* BaAg<sub>2</sub>GeSSe<sub>3</sub> (P1), neutral Se monovacancy (VSe) (site 1 of 3), 32-atom cell, from the pure elements: MACE-MPA-0+D3(BJ) (machine-learned potential) defect formation energy 1.74 eV
* CoAl3 (Cmcm), neutral Al vacancy (12-fold site), 24-atom cell, Co-rich: DFT (LDA) (remark: doubtful: it includes the strain energy of another functional's geometry) defect formation energy 1.48 eV